DFT results

Calculations on Nb on Si's site at the perfect 60° dislocation in Si (space group Fd-3m) (Burgers vector 1/2⟨110⟩, line along ⟨110⟩, glide plane (111), core structure: glide set, with a 5/7 ring and its core atoms paired along the line, one defect per 15.4 Å of line) with HSE06 on r2SCAN geometries (remark: the same calculation in r2SCAN missed its lab check) yield a dislocation binding energy for a Fermi level 0.23 eV above the valence band maximum, positive if attractive of 1.96 eV and a dislocation binding energy for a Fermi level 0.73 eV above the valence band maximum, positive if attractive of 1.70 eV.
With DFT-r2SCAN, we obtain for F on C's site at the Si core of the Lomer edge dislocation in SiC (space group F-43m) (Burgers vector 1/2⟨110⟩, line along ⟨110⟩, glide plane (001), core structure: 5/7 ring, one defect per 12.3 Å of line) (remark: this method missed its lab check in Si; an electronic state is unsure; the crystal between the cell's cores is strongly sheared) a dislocation binding energy for a Fermi level 0.34 eV above the valence band maximum, positive if attractive of 2.72 eV and a dislocation binding energy for a Fermi level 1.66 eV above the valence band maximum, positive if attractive of 3.59 eV.
Calculations on Ni_i at the Ga core of the Lomer edge dislocation in gallium monoarsenide (space group No. 216) (Burgers vector 1/2⟨110⟩, line along ⟨110⟩, glide plane (001), core structure: 5/7 ring, one defect per 16.0 Å of line) with dielectric-dependent r2SCAN hybrid on r2SCAN geometries (remark: the same calculation in r2SCAN missed its lab check in Si; may be much too strong, as the cell's other dislocations add to the shear; includes the potential of a charged line, which depends on the cell; the crystal between the cell's cores is strongly sheared) yield a dislocation binding energy (positive = attractive), EF at 47% of the gap above the VBM, charge +1 at the core and 0 in the bulk of 0.59 eV.
Calculations on Y on Ta's site at the 1/2⟨111⟩ edge dislocation in Ta (space group Im-3m) (Burgers vector 1/2⟨111⟩, line along ⟨112⟩, glide plane (110), one defect per 8.0 Å of line) with r2SCAN on PBEsol geometries (remark: this method missed its lab check) yield a dislocation binding energy Eb (Eb > 0 means attraction) of 1.24 eV.